DFT results

1. (112)-oriented Y$_{2}$Ir$_{2}$Al surface [#71]: r2SCAN workfunction 3.58 eV
2. Na7Lu8AuS16 [C2/m], no spin: HSE06 ΔH$_{f}$ -1.91 eV atom⁻¹
3. Zn$_{16}$SeS$_{15}$ [#217]: r2SCAN magnetic moment per atom 0.00 Bohr magnetons per atom
4. Zn$_{3}$Al [#139]: r²SCAN+rVV10 bulk elastic modulus 92 GPa
5. D022-ScAl3 [I4/mmm]: r²SCAN+rVV10 G 74 GPa, modulus of elasticity in tension 174 GPa; vs experiment: ScAl3 (L1_2, Pm-3m): shear modulus 68 GPa (298 K), Young's modulus 166 GPa (298 K)
6. LiNi2Si [Fm-3m], (210) surface, no spin: r2SCAN surface energy γ 1.80 J/m²
7. (101)-oriented tetragonal dimolybdenum boride surface: r²SCAN+rVV10 workfunction 4.13 eV
8. B2 ZrOs: r2SCAN magnetic moment per atom 0.00 Bohr magnetons per atom
9. LaOs$_{2}$B$_{2}$ [#70]: r²SCAN+rVV10 magnetic moment per atom 0.00 Bohr magnetons per atom
10. SrAlGeH [P3m1], (11-20) surface: r²SCAN+rVV10 valence band maximum below the vacuum level 4.11 eV
11. Mg26MnO27 [Fm-3m]: r2SCAN mean atomic volume 9.3 Å^3/atom
12. YCu26 [Fm-3m]: PBEsol mean atomic volume 11.9 Å^3/atom
13. Zr$_{2}$ON$_{2}$ [#12], substitutional silicon on the nitrogen site (Si$_\text{N}$): the study of a defect (r²SCAN, against HSE06's band edges) defect formation energy for a midgap Fermi level, minimized over the allowed atomic chemical potentials 4.07 eV, defect-related photoluminescence (PL) peak energy 2.05 eV, defect capture barrier E$_{b}$ (classical) 2.95 eV
14. (001)-oriented Ce$_{2}$SbTe surface [#123]: r²SCAN+rVV10 surface energy γ 0.67 J/m²
15. (110)-oriented AcMg$_{2}$Ga$_{2}$ surface [#123]: r2SCAN workfunction 3.47 eV
16. (110)-oriented La$_{2}$SbTe surface [#123]: r²SCAN+rVV10 workfunction 3.05 eV